DFT results

CuAl (C2/m), jump of one host Cu atom into a neighboring Cu vacancy, 2.63 Å jump with fractional vector -0.15, 0, -0.47, from the 4i Cu site whose nearest neighbor is Al at 2.38 Å to the 4i Cu site whose nearest neighbor is Al at 2.49 Å, cell with β = 125° / LAK + a wind-force scattering model (remark: the same calculation in r2SCAN missed its lab check) / wind effective valence times resistivity, K, with the current parallel to the atomic jump (negative sign for a wind force along the electron flow): -84 uOhm cm
β-phase Si3N4(0001) at coverages of 6.0 NH2 nm⁻² and 6.0 NH nm⁻², reaction N-H* + SiMe3(NHSiMe3) → N-SiMe2(NHSiMe3)* + CH4 (first ligand exchange), lateral cell size 1.50 nm² / RPBE//r2SCAN+rVV10 (remark: not checked against measurements) / reactant adsorption energy (negative if bound): 0.36 eV / E(separated products) − E(separated reactants): -0.24 eV / ΔE_rxn from separated reactants to products still adsorbed on the surface: -0.09 eV / desorption energy of the gas-phase product: -0.15 eV
bare Ru(0001) slab, benzaldehyde adsorbed, slab cell with a surface area of 1.01 nm² / RPBE//r2SCAN+rVV10 (remark: not checked against measurements) / molecular ΔE_ads (negative for binding): -1.01 eV
C-type dysprosium oxide, S(O) / DD-RSH-CAM (remark: a further charge may be stable) / most positive stable charge: 6 e